DFT results

Calculations on Sc3MoO6 (Ia-3) (temperature: 300) with r²SCAN yield a four-phonon contribution to the total scattering rate of heat-carrying phonons at 300 K (BTE, r2SCAN) of 2.4 % and a Λ at κ_cum/κL = 0.5 (r2SCAN phonon BTE, 300 K) of 87.5 nm.
With r²SCAN, we obtain for ZrAsTe (Immm) an enthalpy of formation of -1.02 eV atom⁻¹.
Calculations on Mg3InN(100) (Pm-3m) with r²SCAN yield a specific surface energy of 0.76 J/m^2.
With r2SCAN, for the best-conducting or the mean polarisation, we obtain for BaPd2In3 (Cmcm) a lowest plasmon energy ħω_p (highest-conductivity or averaged polarization) of 10.51 eV.
With r²SCAN, we obtain for ordered MgSe0.75S0.25 (R3m) a high-frequency dielectric constant ε∞ of 4.14.
Calculations on the (11-20) surface of ScInO3 (P63cm) with r²SCAN yield a specific surface energy of 0.92 J/m^2.
With HSE06, we obtain for stillwellite-type LaGeBO5 (P31) a calculated lowest direct bandgap of 6.15 eV, a calculated electronic band gap Eg with SOC included of 6.13 eV, a ρ_calc of 5.16 g/cc and an energy above the convex hull of competing phases of -12 meV/atom.
Calculations on Y2ZnS (Cmcm) with r²SCAN yield a ρ_calc of 5.11 g/cc, an energy above the convex hull of competing phases of -4 meV/atom, an energy of cohesion of 4.51 eV atom⁻¹ and a total DOS at the Fermi energy of 0.58 per eV per atom.